We ran DFT (LDA) on orthorhombic V5Pb (Cmmm) and found that its average DOS within approximately ±0.2 eV of the Fermi level is 0.896 states/eV per atom.
We ran DFT (r2SCAN) on SrMg2InGe (I4mm) (at 3 GPa) and found that its cell length a is 4.480 Å, its c lattice constant is 11.95 Å, its D_calc is 4.483 g/cm³, its mean nearest-neighbour (NN) spacing is 2.833 Å, its smallest first-neighbour distance of magnesium is 2.724 Å and its longest Mg bond length in the first coordination shell is 3.168 Å.